DFT results

[DFT-LDA] MoWSe6 [P4cc] (remark: doubtful: it includes the strain energy of another functional's geometry): E_form = -0.08 eV per atom